formula; symmetry; theory; shear modulus G [GPa]; modulus of elasticity in tension [GPa]
Au4Ti11N8; No. 166; DFT-PBEsol; 103; 268
Sr3P2; Ia-3; DFT (r2SCAN); 15; 39
KY2CuTeSe3; No. 63; r²SCAN+rVV10; 28; 69
ThOsAlH2; No. 194; DFT (r2SCAN); 46; 123
CuMgO2; No. 67; r²SCAN+U; 93; 235
Sr9Mg4Sb9; No. 55; DFT (r2SCAN); 21; 52
IrInP6; No. 201; DFT (r2SCAN); 77; 191
Li2HgGeSe4; Pna21; r²SCAN+rVV10; 14; 36
ZnInGeAs3; No. 8; r²SCAN+rVV10; 36; 92
Ca3La2Te2O12; P21/c; DFT (r2SCAN); 51; 132
TiVB2C; No. 160; DFT (r2SCAN); 231; 543
Al3AsS3; Pc; r²SCAN+rVV10; 29; 74